First-principles data

At the GGA-PBE level, ZnCdTe2 [P-4m2] shows an excess enthalpy over a mechanical mixture of F-43m CdTe and F-43m ZnTe of 10.70 meV per atom.
At the HSE06+D3(BJ) level, ordered Zn0.75Cd0.25Te [P-43m] (remark: doubtful: it includes the strain energy of another functional's geometry) shows an excess enthalpy over a mechanical mixture of F-43m CdTe and F-43m ZnTe of 8.707 meV per atom.